DFT results

A15 Nb3Bi / AM05 / average volume per atom: 18.6 Å³/atom
AlScGaN3 in I4mm, No. 107, (110) face, 8.6 Å film / vdW-DF / CBM depth below vacuum: 2.45 eV